Computed values

bare (0001)-oriented cobalt surface, surface Co atom (bonded to 9 Co, and to Al of the adsorbate; 0.1 Å below the adsorbate-free surface's top heavy atom; one of 2 alike) beside the adsorbed product of the step AlCl3 → AlCl2* + Cl*, coverage 1.19 per nm² / PBEsol ΔSCF on r2SCAN+rVV10 geometries (remark: its lab check passed, but had no case like this; its calibration, in a metal, may not carry over; the product may have lower forms; about the mean of a spin-split line) / Co 2p3/2 binding energy (referenced to the Fermi level, calibrated to one measured line): 778.25 eV